First-principles data

compound  case  functional  remark  bulk-referenced electron affinity (positive polarization face) [eV]  bulk-based EA of the negatively polarized surface [eV]
unsupported (100) nanosheet comprising 8 cationic layers of orthorhombic Pca21-Hf0.5Zr0.5O2  polar axis c, Hf and Zr in alternate planes, bare  HSE06 on r2SCAN+rVV10 geometries  not checked against measurements; the k-mesh can miss a band edge  2.88  3.18